First-principles data

When TlIn3S5 (space group C2/m) is calculated with r²SCAN, without spin-orbit coupling, at 300 K, the density-of-states mass of the electrons is 1.16 mₑ and the density-of-states mass of the holes is 3.47 mₑ.